DFT results

Within r2SCAN+rVV10, CsCl-type SrTe is found to have an E_f of -1.79 eV per atom.
the (001) SnHgAg2Se4 surface in I-42m, no. 121 was studied in r2SCAN meta-GGA (remark: on (001), next to Ag and Se), where its r2SCAN H2(g) dissociative chemisorption barrier equals 1.693 eV, its r2SCAN energy of H2 fragments coadsorbed on neighboring sites equals 1.60 eV and its TS energy for H2 bond scission calculated with the r2SCAN meta-GGA equals 1.69 eV.